{"compound": "CuMn2O4", "space_group": "I41/amd", "method": "r2SCAN+U", "remark": "has imaginary modes", "most imaginary phonon frequency [cm-1]": -109}
{"compound": "Bi2ZrO5", "space_group": "Pnma, orthorhombic", "method": "DFT (r2SCAN)", "remark": "has imaginary modes", "most imaginary phonon frequency [cm-1]": -19, "highest phonon frequency [cm-1]": 636, "highest longitudinal phonon frequency at gamma [cm-1]": 636}
{"compound": "orthorhombic perovskite BaTiO3", "method": "DFT (r2SCAN)", "remark": "has imaginary modes", "most imaginary phonon frequency [cm-1]": -74, "highest phonon frequency [cm-1]": 782, "highest longitudinal phonon frequency at gamma [cm-1]": 720}
{"compound": "TaAsO4", "space_group": "C2/m, monoclinic", "method": "r2SCAN+rVV10", "remark": "has imaginary modes", "most imaginary phonon frequency [cm-1]": -13, "highest phonon frequency [cm-1]": 940, "highest longitudinal phonon frequency at gamma [cm-1]": 940}